Calculated properties

r2SCAN+U predicts that Cr10BaO15 [#64] has a Ba 5p orbital occupancy per atom of 5.9, a Ba 5p-band center vs. VBM (occupied states) of -13.94 eV, a Cr 3d orbital occupancy per atom of 4.2, a Cr 3d-band center vs. VBM (occupied states) of -4.36 eV, an O 2p orbital occupancy per atom of 5.0 and an O 2p-band center vs. VBM (occupied states) of -6.12 eV. r2SCAN meta-GGA predicts that Rb4IO6 [#167] has a Rb 4p orbital occupancy per atom of 6.0, a centre of gravity of the occupied Rb 4p states with respect to the Fermi energy of -9.61 eV, an I 5p orbital occupancy per atom of 1.4, a centre of gravity of the occupied I 5p states with respect to the Fermi energy of -5.49 eV, an O 2p orbital occupancy per atom of 5.0 and a centre of gravity of the occupied O 2p states with respect to the Fermi energy of -1.89 eV. r2SCAN meta-GGA predicts that Al8ZrHf3 [#160] has a Hf 5d orbital occupancy per atom of 3.2, a centre of gravity of the occupied Hf 5d states with respect to the Fermi energy of -2.00 eV, a Zr 4d orbital occupancy per atom of 3.2, a centre of gravity of the occupied Zr 4d states with respect to the Fermi energy of -1.86 eV, an Al 3p orbital occupancy per atom of 2.3 and a centre of gravity of the occupied Al 3p states with respect to the Fermi energy of -4.02 eV. r2SCAN meta-GGA gives Ga4RhNi3Y2 [#115] a Ga 4s orbital occupancy per atom of 1.2, a centre of gravity of the occupied Ga 4s states with respect to the Fermi energy of -6.87 eV, a Ga 4p orbital occupancy per atom of 2.4 and a centre of gravity of the occupied Ga 4p states with respect to the Fermi energy of -2.99 eV. r2SCAN+rVV10 gives Pd2FeSe6 [#12] a Fe 3d orbital occupancy per atom of 6.5, a centre of gravity of the occupied Fe 3d states with respect to the Fermi energy of -3.01 eV, a Pd 4d orbital occupancy per atom of 8.7, a centre of gravity of the occupied Pd 4d states with respect to the Fermi energy of -4.13 eV, a Se 4p orbital occupancy per atom of 4.3 and a centre of gravity of the occupied Se 4p states with respect to the Fermi energy of -3.27 eV. r2SCAN+rVV10 predicts that UTl2RbCl8 [#10] has a U 5f orbital occupancy per atom of 2.7, a U 5f-band center vs. VBM (occupied states) of -1.66 eV, a Cl 3p orbital occupancy per atom of 5.3 and a Cl 3p-band center vs. VBM (occupied states) of -2.37 eV. r2SCAN meta-GGA gives Tl5Sm3 [#63] a Sm 5d orbital occupancy per atom of 2.1, a centre of gravity of the occupied Sm 5d states with respect to the Fermi energy of -1.90 eV, a Tl 6s orbital occupancy per atom of 1.3, a centre of gravity of the occupied Tl 6s states with respect to the Fermi energy of -6.59 eV, a Tl 6p orbital occupancy per atom of 2.0 and a centre of gravity of the occupied Tl 6p states with respect to the Fermi energy of -2.28 eV. r2SCAN+rVV10 predicts that SnBa3Te4 [#123] has a Ba 5p orbital occupancy per atom of 6.0, a Ba 5p-band center vs. VBM (occupied states) of -12.83 eV, a Sn 5s orbital occupancy per atom of 1.9, a Sn 5s-band center vs. VBM (occupied states) of -5.87 eV, a Sn 5p orbital occupancy per atom of 1.8 and a Te 5s orbital occupancy per atom of 1.8.